First-principles data

cubic platinum dialuminide (PtAl2) (space group Fm-3m), unsupported nanowire of diameter 0.47 nm with its axis along [100], made, 6 atoms per repeat, as Al4Pt2
functional: DFT (r2SCAN)
broken-bond fraction of the ideal bulk-truncated structure (bulk bonds ≤ 3.07 Å): 50 %
undercoordinated atom fraction (as cut, before relaxation): 100 %

tetragonal ditantalum silicide (Ta2Si) (space group I4/mcm), unsupported nanowire of diameter 0.65 nm with its axis along [110], made, 18 atoms per repeat, as Ta12Si6
functional: DFT (r2SCAN)
broken-bond fraction of the ideal bulk-truncated structure (bulk bonds ≤ 3.16 Å): 36 %
undercoordinated atom fraction (as cut, before relaxation): 89 %

hexagonal IrAl3 (space group P6_3/mmc), unsupported nanowire of diameter 1.6 nm with its axis along [2-1-10], made, 56 atoms per repeat, as Al42Ir14
functional: DFT (r2SCAN)
broken-bond fraction of the ideal bulk-truncated structure (bulk bonds ≤ 3.06 Å): 15 %
undercoordinated atom fraction (as cut, before relaxation): 52 %

tetragonal ditungsten nitride (W2N) (space group I4_1/amd), unsupported nanowire of diameter 0.78 nm with its axis along [110], made, 24 atoms per repeat, as W16N8
functional: DFT (r2SCAN)
broken-bond fraction of the ideal bulk-truncated structure (bulk bonds ≤ 2.53 Å): 27 %
undercoordinated atom fraction (as cut, before relaxation): 58 %